Calculated properties

Calculations on BaWP2O8 in C2/m with r²SCAN+U yield a mh at 4° to the (100) plane normal of 5.5 m_0, a hole effective mass along b of 8.2 m_0 and a hole mass 4° off the c-axis of 27 m_0. With r²SCAN+rVV10, we obtain for Ba2HI2Cl in P-4m2 a hole effective mass in the ab plane of 3.1 m_0 and a hole effective mass along c of 2.2 m_0. Calculations on PaFeSi2O8 in I-4m2 with r²SCAN+U yield a hole effective mass in the ab plane of 1.8 m_0 and a hole effective mass along c of 3.4 m_0. Calculations on C6H18Cl4MnN2 in P21/c with r²SCAN+rVV10 yield a hole effective mass along c of 8.6 m_0 and a hole effective mass along b of 11 m_0.